{"compound": "Ba-alloyed RP Sr5Ti4O13 (4 Sr → Ba per 2 f.u.)", "system": "lowest arrangement found, stress-free, space group Fmm2, the ideal Ruddlesden-Popper cell's axes a ≤ b, single domain at 0 K and fixed strain", "method": "GGA-PBEsol", "remark": "the same calculation in r2SCAN+rVV10 missed its lab check; functionals disagree on how polar it is; the cell is polar, so this may be a frozen ferroelectric's response", "mean static dielectric constant ε0": 156, "static dielectric tensor component εaa": 205, "total (electronic + ionic) dielectric constant along b": 205, "c-axis static κ": 57.5}